Computed values

## CaLa2Ni4Ga2 (C2/m, monoclinic)
MACE-MPA-0 (machine-learned potential) results
remark: without LO-TO splitting
ω_max(Γ): 239 cm^-1

## NbRu5Al4 (P4/mmm, tetragonal), pressure: 3 GPa
r2SCAN meta-GGA results
cell parameter a: 3.032 angstrom
unit cell dimension c: 14.88 angstrom
mass per unit volume: 8.576 g/cm^3
mean nearest-neighbour distance: 2.594 angstrom
shortest Al nearest-neighbour distance: 2.554 angstrom
longest Al–X distance (X = first-shell neighbor): 3.113 angstrom

## C18H12N4 (P-1, triclinic), pressure: 2 GPa
r2SCAN+D3(BJ) results
calculated band gap Eg: 1.43 eV

## cubic bismuth tin oxide, +2% [110] uniaxial strain
revTPSS results
median optical excitation energy: 5.985 eV
strain-induced change in total energy: 3.141 meV/atom
uniaxial stress σ (positive in tension): 3.753 GPa

## Ag3CrH6 (C2/m, monoclinic)
PBEsol+SOC results
calculated band gap Eg: 0.00 eV

## Zn2STe (I-42d, tetragonal)
DFT (PBEsol) results
Voigt–Reuss–Hill shear modulus: 28.81 GPa
VRH-averaged elastic modulus E: 74.92 GPa
C11: 86.77 GPa
C12: 49.53 GPa
C13: 50.84 GPa

## Ta4RuFe3 (P4/mmm)
AM05 results
DOS near EF (about ±0.2 eV): 0.769 states/eV per atom
DOS spin polarization near EF: 55.87 %
maximum spin magnetic moment on a single atom: 1.323 μB

## HgMg3S3Te (R3m, rhombohedral)
DFT (PBEsol) results
calculated band gap Eg: 0.18 eV

## AuNCO (Cmcm, orthorhombic), pressure: 8 GPa
HSE06+D3 results
remark: doubtful
hole effective mass (harmonic mean over directions): 0.480 m₀

## Cu5GaAl4 (P4/mmm, tetragonal)
DFT-LDA results
remark: doubtful
DOS near EF (about ±0.2 eV): 0.241 states/eV per atom

## Cs3Ag3As2 (R-3m)
DD-r2SCANH results
calculated band gap Eg: 2.32 eV

## Ti2FeCo2 (Immm, orthorhombic), -1% [001] uniaxial strain
DFT (PBEsol) results
net magnetic moment μ: 0.25 μB/atom

## K2Ga2O2TeS (Pmm2, orthorhombic)
DFT (PBEsol) results
DOS near EF (about ±0.2 eV): 0.156 states/eV per atom

## LuNiPd3In (R3m)
PET-OMat-S (machine-learned potential) results
cell volume per atom: 17.1 A^3/atom

## TeP2O6F2 (P-3, trigonal)
r2SCAN+rVV10 results
hole effective mass (harmonic mean over directions): 2.850 m₀

## ScGaAlN3 (P3m1, trigonal)
MACE-MPA-0+D3(BJ) (machine-learned potential) results
remark: without LO-TO splitting
ω_max(Γ): 689 cm^-1

## HfZr2NbO8 (I4/mmm, tetragonal)
LAK results
remark: doubtful: a missing or small moment may come from starting with too little spin, or none
DOS near EF (about ±0.4 eV): 0.403 states/eV per atom

## Mg2Hg4Se5S (P1, triclinic)
vdW-DF results
effective mass of electrons: 0.04 m₀

## PuZn2 (Fd-3m, cubic)
r2SCAN meta-GGA results
net magnetic moment μ: 1.82 μB/atom

## Pb2CdSnTe4 (P2/m, monoclinic)
DFT (PBEsol) results
formation energy per atom: -0.32 eV atom⁻¹

## Sc2CoAs (Amm2, orthorhombic), ε_biax = -1.2% in the (010) plane
MACE-MPA-0 (machine-learned potential) results
cell volume per atom: 17.2 A^3/atom

## LiZrNiIn (P-43m, cubic)
r2SCAN meta-GGA results
cell volume per atom: 16.7 A^3/atom

## NbNi5 (C2/m, monoclinic)
RPA@r2SCAN results
formation energy per atom: -0.15 eV atom⁻¹

## CdSb4Te7 (P-3m1, trigonal)
r2SCAN+rVV10 results
remark: doubtful: the gap is so narrow that the bands may be inverted
hole effective mass (harmonic mean over directions): 0.158 m₀